At the WC level, Sr$_2$BaPbS$_4$ (P2/m, no. 10) shows a calculated lowest direct bandgap of 2.415 eV.
At the HSE06 hybrid DFT level, MgHgCdS$_3$ (Imm2, no. 44) (lattice parameters set to MgHgZnS$_3$ values) shows a calculated lowest direct bandgap of 2.241 eV.
According to HSE06 hybrid DFT, CdZnO$_2$ (C222, no. 21) has a calculated lowest direct bandgap of 1.458 eV.
According to DD-RSH-CAM, zinc-blende ZnSe has a calculated lowest direct bandgap of 2.981 eV. Experimentally, it has a band gap of 2.7 eV (p-type).